SbB3P2As2 in P3m1, no. 156 / HSE / atomic volume: 15.6 Å³ per atom
RuP4 in P21/c, no. 14, same cell size and shape as CdP4 / GGA-PBEsol / softest optical mode frequency at q = 0 (negative if unstable): -129.9 cm⁻¹
ordered NaGaS1.5Se0.5 in P3m1, no. 156, at p = 3 GPa / rVV10 / atomic volume: 23.0 Å³ per atom
AlTi2N MAX phase, uniaxial [1-100] strain of -1% / GGA-PBEsol / atomic volume: 12.8 Å³ per atom
Cs2SrF4 in I4/mmm, +1% biaxial strain in the (001) plane / BLYP / atomic volume: 26.2 Å³ per atom
NbSbO5 in P4/n, no. 85 / r²SCAN (remark: doubtful: two programs disagree under PBEsol) / Tr(κ_L)/3 at room temperature: 5.026 W/m·K / κ_ph(300 K) perpendicular to the c axis: 5.278 W/m·K / lattice thermal conductivity in the c direction at room temperature: 4.522 W/m·K / orientation-averaged phonon thermal conductivity at room temperature for isotopically pure material: 5.033 W/m·K
AlPd2Y in P63/mmc, no. 194 / r²SCAN / softest optical mode frequency at q = 0 (negative if unstable): 74.79 cm⁻¹
La2SeO5 in Aem2, no. 39, at p = 2 GPa / r²SCAN+D3(BJ)-ATM / calculated bandgap: 3.81 eV